Computed values

LiCdBSe3 (space group P21) / DFT-HSE06 / theoretical smallest direct band-gap energy Eg,dir 3.18 eV
Pb2OF2 (space group P4_2/mcm, #132) / DFT-HSE06 / theoretical smallest direct band-gap energy Eg,dir 3.99 eV